Calculated properties

Cs2Te3 [Cmc21] / r2SCAN+rVV10 / compression modulus: 14 GPa
rhombohedral perovskite lanthanum gallate, neutral V(Ga) / r2SCAN / change in total supercell magnetisation on introducing a vacancy: 1 μ_B
LuNiBC (111) [#129], nonmagnetic calculation / r2SCAN / surface energy per unit area: 1.7 J/m2
LaMn2Si2 [#139] / r2SCAN / calculated bandgap energy: 0.0 eV
ScRh4Si2 [Pnma], (110) surface / r2SCAN / surface energy per unit area: 2.1 J/m2
UMgPd6 (100) [#123] / r2SCAN / surface energy per unit area: 1.6 J/m2
V7Ga [Im-3m] / r2SCAN / mass density: 6.48 g/cm³ / cohesive energy: 4.56 eV per atom / total density of states (TDOS) at E_F: 0.944 per eV per atom
BaZn2O3 [#36] / HSE06 with spin-orbit coupling where it matters, at 300 K / m*_DOS,e (HSE06): 0.33 m_0
Ag2ZnAlF7 [#74] / r2SCAN / mass density: 5.28 g/cm³ / formation energy ΔE_cp relative to the most competing phases: 1 meV/atom / cohesive energy: 4.08 eV per atom
MgTiRh [#129] / r2SCAN / net magnetization: 0.0 μB per atom
MgO2 (magnesium peroxide) [#205] / r2SCAN (remark: without LO-TO splitting) / highest phonon wavenumber at q = 0 (without LO–TO splitting): 909 1/cm
Hf2CN [#166] / PBEsol / mass density: 13.43 g/cm³ / formation energy ΔE_cp relative to the most competing phases: 10 meV/atom / total density of states (TDOS) at E_F: 0.23 per eV per atom
Ca3Ag3SiP2 [#189] / r2SCAN / elongation ratio of the Wulff shape: 1 / flatness of the Wulff construction: 1.02 / Wulff area fraction of the main facet family: 28 % / surface energy weighted by Wulff facet area fractions: 0.984 J/m2 / formation energy of a 5 nm nanoparticle: -0.590 eV per atom / equilibrium crystal shape (ECS) sphericity Ψ: 0.97
AlSiS [#166] / r2SCAN+rVV10 / mass density: 2.25 g/cm³ / formation energy ΔE_cp relative to the most competing phases: 24 meV/atom / cohesive energy: 4.56 eV per atom
orthorhombic chromium vanadate [#63] / r2SCAN+U+rVV10 / highest magnetic moment on any atom: 2.37 μ_B / magnetization: 0.00 T / min(E_non-FM) − E_FM: -10 meV per magnetic atom [lab value: ordered moment 2.1 μB (CrVO4 type, for Cr, neutron diffraction)]
Zr2BS MAX phase / PBEsol / compression modulus: 155 GPa
tetrarooseveltite (bismuth arsenate), neutral V(O), under oxygen-rich conditions / PBE0 / formation energy E_f: 2.2 eV
AgInS2 (silver indium sulfide) [#33] / the study of doping limits (r2SCAN+rVV10, against HSE06's band edges) / n-type Fermi-level pinning position below the conduction band edge: -0.04 eV / Fermi-level limit for hole doping, measured upward from the top of the valence band: 0.17 eV
SrMn7O12 [#204] / r2SCAN / formation energy per atom: -2.2 eV per atom
MnPd3Pt4 [#139] / r2SCAN / compression modulus: 212 GPa
Ta4FeSi [P4/mcc] / r2SCAN / highest magnetic moment on any atom: 1.58 μ_B / magnetization: 0.00 T / modulus of the electron spin polarization P(E_F): 0.00 % / min(E_non-FM) − E_FM: -18 meV per magnetic atom
α-zinc pyrovanadate / r2SCAN / formation energy per atom: -2.2 eV per atom
TiTaN2 [#123] / r2SCAN / compression modulus: 328 GPa
MgTe [F-43m], Li on Mg's site / r2SCAN+rVV10, against HSE06's band edges / ionisation energy of the defect's deepest level with respect to the closer band edge: 0.81 eV / acceptor energy level E_A measured from the top of the valence band: 0.81 eV